Task: estimate the r²SCAN result for the (Si_C–O_i) defect complex in 4H-SiC (in its lowest form at each charge) (remark: not checked against measurements).
Answer: Ω_rel for q = +2 with E_F at the valence-band maximum 17.6 Å^3, relaxation volume for q = +2, E_F at the CBM 18.3 Å^3, dE_f/dε_∥ ((001) biaxial strain, tension positive, charge state +2, E_F = E_VBM) -413 meV/%, lowest slope of formation energy vs. tensile strain among defect orientations, uniaxial stress along [100], charge +2, Fermi level at the valence band maximum -280 meV/% and max. dE_f/dε over orientations (uniaxial stress ∥ [100], tensile ε > 0, q = +2, E_F = E_VBM) 35 meV/%

Task: estimate the HSE06 result for the (C_Al–V_Al) defect complex in sapphire (Al2O3) (in its lowest form at each charge) (remark: not checked against measurements).
Answer: Ω_rel for q = -1 with E_F at the valence-band maximum 5.8 Å^3 and relaxation volume for q = -1, E_F at the CBM -2.4 Å^3

Q: What does HSE06 give for the (C_O–In_Hf) defect complex in m-HfO2 (in its lowest form at each charge) (remark: not checked against measurements)?
A: The defect relaxation volume for q = 0 is 7.2 Å^3.

Q: What does HSE06 give for Fe on Ga's site next to Ge on Ga's site in beta-Ga2O3 (C2/m) (in its lowest form at each charge) (remark: not checked against measurements)?
A: The defect relaxation volume for q = 0 is 3.8 Å^3.